First-principles data

## anatase (TiO2), Cr at the Ti position, charge +1, spin 1/2, about Cs symmetry, nucleus: Cr with 6 O at 1.63 to 2.07 Å, part of the defect and with the most spin
PBEsol on HSE06 geometries results
remark: transition-metal guests' couplings missed their lab check; the orbital term is left out, and may be large
Fermi contact hyperfine coupling of ⁵³Cr: 27.9 MHz
⁵³Cr dipolar hyperfine coupling A_dip (A∥ = A_iso + 2A_dip): 25.8 MHz